First-principles data

crystal	symmetry	theory	result	lab value
hexagonal Na3Sr2Ir3O12	P-62m	PBE	largest local moment 0.47 μ_B; μ_0M_s 0.06 T; magnitude of the spin polarisation P at the Fermi energy 28 %; energy by which FM order is favored over the best competing order -1 meV per magnetic atom	-
orthorhombic manganese(II) selenite	Pnma	r2SCAN+U	formation energy per atom -1.44 eV per atom	MnSeO3 (amorphous): formation enthalpy = -165.9 kcal/mol, or -1.439 eV/atom (298 K, solution calorimetry)